Computed values

At the r2SCAN-D4/SMD//B3LYP-D4 level, W–O bond scission in WO2(OH)-OWO2OH, a molecular model of WO3, via acidic hydrolysis with H3O⁺ in water (4 more waters included explicitly, 1 mol dm⁻³ etchant, proceeds by hydrolysis) (remark: this method missed its lab check; includes the metal's uptake of water; the metal may hold too few waters; forms with a further bridge, which can be much lower, were left out) shows a ΔG(separated reactants → reactant complex) at 25 °C of -33.7 kJ mol⁻¹ and a free energy of the product complex with respect to the isolated reactants at 25 °C of -4.8 kJ mol⁻¹.
According to DD-PBE0 + transition-state theory with r2SCAN prefactors, H interstitial in an amorphous Sn-Zn mixed oxide (Sn:Zn = 1:2 by moles of metal) (N = 154 atoms, sample 6) (remark: a learned potential made the glass; the activation energy is too high, to judge by measurements on In-Ga-Zn oxides) has a common logarithm of the defect's diffusion coefficient in cm² s⁻¹, charge state +1, 100 °C of -17.1, a common logarithm of the defect's diffusion coefficient in cm² s⁻¹, charge state +1, 200 °C of -13.6, a common logarithm of the defect's diffusion coefficient in cm² s⁻¹, charge state +1, 300 °C of -11.4 and a common logarithm of the defect's diffusion coefficient in cm² s⁻¹, charge state +1, 400 °C of -9.9.
At the DFT (PBEsol) level, the band of the bend of OH bonded to Hf and Si (mixed with the Si-O stretch of OH bonded to Si; bend of OH bonded to Si; the higher in wavenumber of 2 such; 2 modes per cell) at the reacting site before the step Hf-O-H* + SiCl4 → Hf-O-SiCl3* + HCl (earlier: HfCl4 binds at O-H and loses Cl as HCl, then H2O replaces the grafted group's Cl with OH, releasing HCl (three times)) on hydroxylated α-cristobalite SiO2(101) (single silanols, 4.9 OH/nm²) (computational cell 1.6 nm² in area) (remark: not checked against measurements) shows an IR intensity per cell from the dynamic dipole normal to the surface of 230 km/mol.
According to DFT (r2SCAN), a host nitrogen atom close to the Si3N4/Si(001) interface (2.0 Å into the amorphous Si3N4 from interface 2, total charge +1, reaction: H in a bond of the channel → H on the interface's N) (remark: one path at one site in one model; only H's modes are counted; not checked against measurements) has a zero-point energy contribution to the forward reaction barrier for hydrogen (¹H) of -0.054 eV, a zero-point correction to the forward migration or reaction barrier for ²H of -0.038 eV, a zero-point vibrational energy correction to the reverse activation barrier, ordinary hydrogen (¹H) of -0.161 eV, a ZPE correction to the reverse activation energy (D) of -0.114 eV, a ZPE correction to the reaction energy (H) of 0.107 eV and a difference in zero-point energy between products and reactants, with deuterium of 0.076 eV.
At the DFT (r2SCAN) level, an Al-on-Y substitution (AlY) in C-type Y2O3 (Y sublattice position coordinated by 6 O atoms, mean separation 2.28 Å, total spin magnetization 0 μB (charge state 0), 1 μB (charge state -1)) shows a mass-weighted structural difference ΔQ = (Σ mi ΔR_i²)^½ between charge states 0 and -1 of 2.69 amu^½ Å and a ΔR_max between charge states 0 and -1 of 0.14 angstrom.
According to HISS, an oxygen–zirconium divacancy (VO–VZr) in hafnium zirconium oxide (HfZrO4) [No. 7] (O site, 1 Hf + 2 Zr neighbours at a mean 2.11 Å, net moment 0 μB at charge -2 and 1 μB at charge -3) (remark: this method missed its lab check) has a transition level ε(2-/3-) measured from the VBM of 5.72 eV and a transition level ε(2-/3-) measured down from the CBM of 0.78 eV.
At the rev-vdW-DF2 level, the band of the antisymmetric Hf-Cl stretch of Cl bonded to Hf (mixed with the motion of the slab's own bonds; one mode per cell) at the reacting site after the step HfCl3* → HfCl2* + Cl* (earlier: HfCl4 dissociates at its bond to Cl) on bare Si(100), with buckled dimers (p(2×2)) (1.2 nm² cell) (remark: the product may have lower forms) shows an average length of the stretching bonds of 2.304 angstrom.
According to LAK on r2SCAN geometries, an In atom (bonded to 5 O and 1 H; to 6 O without the defect; 1.97 Å from the defect) at an O vacancy with one H 3.6 Å away (charge -1; as H on metal; the missing O was bonded to 3 In; the metals nearest to the vacant site are Ga at 1.7 Å, In at 1.7 Å, In at 2.3 Å, In at 3.1 Å and In at 3.1 Å) in amorphous In-Ga-Zn-O (In:Ga:Zn = 3:1:1) (remark: such values missed their lab check, which had only other elements; a learned potential made the glass; it may ionize in a larger cell; metals trap two of the electrons, and in HSE06 such forms are almost never as stable as charge +1) has a ¹¹⁵In quadrupolar coupling constant C_Q of -262 MHz.